r2SCAN-L predicts that Sb_{Zn}⁰ in trigonal Zn2Au2Ca3Sb4 (P-3m1) (44-atom supercell, referenced to the pure elements) (remark: doubtful: it includes the strain energy of another functional's geometry) has a defect formation energy of 1.54 eV. WC gives V_{Si}⁰ in tetragonal ZnLaSi (I41md) (30-atom supercell, referenced to the pure elements) (remark: doubtful: it includes the strain energy of another functional's geometry) a defect formation energy of 2.55 eV. PET-OMat-S (machine-learned potential) predicts that a neutral Cr vacancy in HfCrAl6 (P4/mmm) (32-atom cell, from the pure elements) has a defect formation energy of 1.09 eV. r2SCAN meta-GGA predicts that Pt_{Sn}⁰ in tetragonal Sn2Pt9Co (P4/mmm) (24-atom supercell, referenced to the pure elements) (remark: not the ground state) has a defect formation energy of 1.78 eV. GGA-PBEsol gives V_{N}⁰ (next to 3 Ge and 1 Zr) in orthorhombic Zr3Ge3N8 (Imm2) (28-atom supercell, referenced to the pure elements) a defect formation energy of 1.52 eV. DFT-LDA gives H_{i}⁰ in monoclinic Cs5F4Cl (C2/m) (30-atom supercell, referenced to the pure elements) (remark: doubtful: it includes the strain energy of another functional's geometry) a defect formation energy of 2.60 eV. vdW-DF2 predicts that Cl_{Zr}⁰ in a sheet of zirconium monochloride (ZrCl) (in the zirconium-rich limit, using a cell of 36 atoms) (remark: doubtful: it includes the strain energy of another functional's geometry) has a defect formation energy of 2.88 eV. vdW-DF predicts that a neutral Cu-on-Ti antisite (next to 4 Al and 8 Ti) in Ti4CuAl (P4/mmm) (24-atom cell, from the pure elements) (remark: doubtful: it includes the strain energy of another functional's geometry) has a defect formation energy of 0.25 eV. GGA-PBEsol gives Zr_{Ba}⁰ in monoclinic ZrLaBa2O6 (C2/m) (30-atom supercell, referenced to the pure elements) a defect formation energy of -4.86 eV. DFT-LDA gives Mo_{Se}⁰ (site 3 of 5) in trigonal Mo4S2Se5Te (P3m1) (36-atom supercell, referenced to the pure elements) (remark: doubtful: it includes the strain energy of another functional's geometry) a defect formation energy of 4.83 eV. SCAN+rVV10 gives Nb_{Te}⁰ in rhombohedral NbRb3Se3Te (R3m) (32-atom supercell, referenced to the pure elements) (remark: doubtful: it includes the strain energy of another functional's geometry) a defect formation energy of 7.29 eV. r2SCAN meta-GGA predicts that Al_{Ta}⁰ in cubic Al4TaHf (F-43m) (24-atom supercell, referenced to the pure elements) has a defect formation energy of 1.48 eV. PET-OMAD-S (machine-learned potential) gives Sn_{Te}⁰ (7-fold site) in monoclinic SnPdTe4 (P2/m) (24-atom supercell, referenced to the pure elements) a defect formation energy of -0.17 eV. GGA-PBEsol gives V_{O}⁰ (site 2 of 3) in orthorhombic KTO (KTaO3) (Cmmm) (40-atom supercell, referenced to the pure elements) a defect formation energy of 6.08 eV. GGA-PBEsol predicts that a neutral Ga vacancy in CsGaBiH (P3m1) (36-atom cell, from the pure elements) (remark: doubtful) has a defect formation energy of 1.28 eV. r2SCAN meta-GGA predicts that Ag_{i}⁰ in rhombohedral Ag6TeO8 (R-3) (30-atom supercell, referenced to the pure elements) has a defect formation energy of 1.00 eV. r2SCAN meta-GGA gives V_{Au}⁰ (site 1 of 4) in tetragonal ZnAu9Mg2 (P4/mmm) (24-atom supercell, referenced to the pure elements) a defect formation energy of 0.32 eV. HSE06 hybrid DFT predicts that O_{i}⁰ in trigonal PbSrTeO6 (P312) (27-atom supercell, referenced to the pure elements) has a defect formation energy of 1.56 eV. r2SCAN+D4 gives V_{Al}⁰ (site 1 of 3) in monoclinic Al7Ag2CaSr2 (C2/m) (36-atom supercell, referenced to the pure elements) (remark: doubtful: it includes the strain energy of another functional's geometry) a defect formation energy of 1.50 eV. r2SCAN meta-GGA gives a neutral vanadium antisite on the magnesium site (site 1 of 3) in tetragonal FeVMg6O8 (P4/mmm) (32-atom supercell, referenced to the pure elements) (remark: doubtful: the reference from which the result counts may be unsound) a defect formation energy of 1.44 eV. GGA-PBEsol predicts that Ga_{Sb}⁰ (site 2 of 7) in rhombohedral Al6GaSb7 (R3m) (42-atom supercell, referenced to the pure elements) (remark: doubtful) has a defect formation energy of 1.84 eV. r2SCAN meta-GGA predicts that a neutral Bi interstitial in Pd3Bi2S2 (I213) (28-atom cell, from the pure elements) has a defect formation energy of 2.94 eV. HSE06 hybrid DFT gives V_{La}⁰ in triclinic FeScLa2O6 (P-1) (30-atom supercell, referenced to the pure elements) (remark: not the ground state; doubtful: it includes the strain energy of another functional's geometry) a defect formation energy of 11.76 eV. r2SCAN meta-GGA predicts that V_{Si}⁰ in monoclinic Ba2SiSe5 (Cm) (32-atom supercell, referenced to the pure elements) (remark: doubtful: the cell, or its vacuum, may be too small for this result) has a defect formation energy of 3.46 eV.